Computed values

DFT (r2SCAN) predicts that A15 wolfram (uniaxial ε_[110] = +1%, ε⊥ = 0) has an electronic density of states near the Fermi level (within about 0.2 eV) of 0.289 states/eV per atom, a strain energy of 2.493 meV/atom and a uniaxial normal stress (compression negative) of 4.845 GPa.
hybrid DFT (HSE06) predicts that dimolybdenum nitride in P-31m has a wavenumber of the lowest-lying optical phonon at the Brillouin zone centre (negative if imaginary) of 137.7 cm-1.